Computed values

- LiBiO2 (space group P1): r²SCAN formation energy -1.6 eV per atom
- KCu3Se2 (space group P-3m1): r²SCAN volume 25 Å³ per atom
- Ca2H3Br (space group R-3m): HSE06 calculated least direct gap 1.83 eV
- Cs2InGaF6 (space group Fm-3m): r²SCAN density 4.95 g/cm³, cohesive energy 3.98 eV/atom